interstitial H at the Σ5 (210)[001] symmetric tilt grain boundary in diamond-cubic Si (most stable site, charge 0, one solute atom per 0.99 nm²) was studied in r2SCAN, where its nearest Si neighbour distance from the H solute equals 1.65 Å, its Hirshfeld magnetic moment of the hydrogen solute equals 0.03 Bohr magnetons and its Voronoi volume V$_V$ of solute H equals 19.2 Å^3.